Computed values

Compound  Space group  System  Method  Remark  Highest-frequency Γ mode without LO–TO splitting [1/cm]
Be2Zn3Se5  R3m  -  DFT (PBEsol)  without LO-TO splitting  543
Na3AgTe  P63/m  -  SevenNet-l3i5 (machine-learned potential)  without LO-TO splitting  234
TiPdNiGa  F-43m  -  DFT (PBEsol)  without LO-TO splitting  228
AgSnI3  P1  -  DFT (PBEsol)  without LO-TO splitting  123
CsKPdGe2  P-6m2  +2% biaxial strain in the (10-10) plane, other dimensions held  SOGGA  without LO-TO splitting  363
Sr2CaPd3Si6  C2/m  -  DFT (PBEsol)  without LO-TO splitting  340
ZrTe  Pnma  on the lattice of TiTe  r2SCAN meta-GGA  without LO-TO splitting  268
Ti2CrH2  I4/mmm  -  r2SCAN meta-GGA  without LO-TO splitting  1378